With PBEsol, we obtain for La2ScLuO6 (Pm) an energy of formation of -3.52 eV/atom. Calculations on Co3Ru (#187) with mBEEF (remark: doubtful: it includes the strain energy of another functional's geometry) yield an energy of formation of 0.14 eV/atom. With LDA, we obtain for Sc2GeTe (#164) (remark: doubtful: it includes the strain energy of another functional's geometry) an energy of formation of -0.98 eV/atom. Calculations on TaNbAsP (#8) with PBEsol yield an energy of formation of -0.86 eV/atom. Calculations on Cd3Be3Se2Te4 (Cm) with r2SCAN yield an energy of formation of -0.56 eV/atom. With r2SCAN+D3(BJ), we obtain for Ta2SnS6 (#2) an energy of formation of -0.98 eV/atom. With LDA, we obtain for TiPdAu6 (#12) (remark: doubtful: it includes the strain energy of another functional's geometry) an energy of formation of -0.19 eV/atom. With r2SCAN+rVV10, we obtain for C2H4N2NiO4 (P21/c) (remark: not the ground state; doubtful: it includes the strain energy of another functional's geometry) an energy of formation of -0.85 eV/atom.